Task: estimate the SCAN result for ordered Sn0.25Si0.75 (100) (No. 10) (11.4 Å film, hydrogen-capped).
Answer: electron affinity (EA) 3.86 eV

Q: What does HSE06@PBE give for a slab model of the (110) surface of gallium(III) antimonide (about 11 Å thick, with P for the outermost Sb)?
A: The electron affinity (EA) is 4.39 eV.

Q: What does TPSS give for CuPt-ordered GaP0.5As0.5 (11-20) (11.8 Å film)?
A: The electron affinity (EA) is 4.04 eV.

Q: What does PBEsol give for ordered Hf0.5Ti0.5O2 (110) (No. 26) (10.7 Å film)?
A: The electron affinity (EA) is 4.30 eV.

Q: What does r2SCAN give for the (11-20) surface of Ga2NAs (P3m1) (7.3 Å film)?
A: The electron affinity (EA) is 4.43 eV.

Task: estimate the PBE+D3(BJ) result for Ga2AlPAs2 (11-20) (No. 156) (6.0 Å film).
Answer: electron affinity (EA) 4.77 eV

Q: What does r²SCAN+rVV10 give for the (001) surface of Sr2HfZrO6 (P21/c) (11.7 Å film)?
A: The electron affinity (EA) is 1.91 eV.

Task: estimate the HSE06@PBE result for Ga6P5As (100) (No. 5) (17.6 Å film).
Answer: electron affinity (EA) 3.94 eV

Q: What does LDA give for a sheet of CdTeMoO6 (P-421m) (1 layer)?
A: The electron affinity (EA) is 5.19 eV.

Q: What does SCAN give for KYS2 (11-20) (No. 166) (6.1 Å film)?
A: The electron affinity (EA) is 2.29 eV.

Task: estimate the PBEsol result for ordered Cd0.5Hg0.5Se0.25Te0.75 (11-20) (No. 156) (4.5 Å film).
Answer: electron affinity (EA) 3.62 eV

Q: What does PBEsol give for a 2D sheet of SnPb3S2Se2 (remark: doubtful)?
A: The electron affinity (EA) is 3.28 eV.

Q: What does r²SCAN+rVV10 give for SrYCoO4 (100) (No. 107) (3.7 Å film)?
A: The electron affinity (EA) is 2.55 eV.

Task: estimate the PBEsol result for ordered InP0.4As0.6 (11-20) (No. 160) (8.5 Å film).
Answer: electron affinity (EA) 4.03 eV

Task: estimate the PBEsol result for a (10-10) film of CdSe (about 15 Å thick, with Te for the outermost Se).
Answer: electron affinity (EA) 4.52 eV

Q: What does WC give for the (11-20) surface of LiCuClBr (P3m1) (7.8 Å film)?
A: The electron affinity (EA) is 2.48 eV.

Task: estimate the PBEsol result for WTiO4 (100) (No. 31) (5.7 Å film).
Answer: electron affinity (EA) 3.93 eV

Q: What does HSE03 give for w-boron nitride (11-20) (7.6 Å film)?
A: The electron affinity (EA) is 2.23 eV.
Measurements on BN (cubic, F-43m) find an electron affinity of -0.3 eV.

Q: What does PBE give for α-germanium(II) telluride (11-20) (16.9 Å film)?
A: The electron affinity (EA) is 4.09 eV.
Measurements on GeTe (R3m) find an electron affinity of 4.2 eV (2e+20 carriers per cm³, from Al-Al2O3-GeTe junction, tunnelling).

Task: estimate the r2SCAN result for a 2D sheet of hafnium(IV) oxide (No. 164) (1 layer).
Answer: electron affinity (EA) 2.86 eV
Measurements on HfO2 (phase not stated) find an electron affinity of 2.7 eV.

Task: estimate the PW91 result for the (100) surface of AlB2N3 (I-4m2) (5.4 Å film).
Answer: electron affinity (EA) 3.62 eV

Q: What does revTPSS give for wurtzite indium monoantimonide (11-20) (4.6 Å film)?
A: The electron affinity (EA) is 3.60 eV.
When InSb (phase not stated) is measured, the electron affinity is 4.59 eV (77 K).

Task: estimate the HSE06@PBE result for ordered In0.5Al0.5As0.5P0.5 (11-20) (No. 156) (4.1 Å film).
Answer: electron affinity (EA) 3.35 eV

Task: estimate the PBEsol result for a 2D sheet of GeBi2S2Te2 (remark: doubtful).
Answer: electron affinity (EA) 5.19 eV